We ran r2SCAN+rVV10 on a C atom (in C2H6Al; bonded to 3 H and Al; one of 2 alike) of reacted AlMe3 (split into C2H6AlCl (with Cl from the slab, with no bond to the surface) and CH3 (on Si)) on α-cristobalite SiO2(101) with 4.9 Cl per nm² (coverage 0.61 per nm²) (remark: other products may be lower) and found that its internuclear distance of the carbon-hydrogen bond is 1.09 Å, its internuclear distance of the carbon-aluminum bond is 1.94 Å and its height z (z = 0 at the top heavy atom of the adsorbate-free surface) is 2.8 Å.

We ran r2SCAN+rVV10 on a C atom (bonded to H, O and 2 C) of intact adsorbed AlMe2(OiPr) on pristine monoclinic HfO2(-111) (areal coverage of 0.76 per square nanometer) and found that its internuclear distance of the carbon-hydrogen bond is 1.11 Å, its internuclear distance of the carbon-oxygen bond is 1.45 Å, its carbon–carbon bond length is 1.52 Å and its height z (z = 0 at the top heavy atom of the adsorbate-free surface) is 1.6 Å.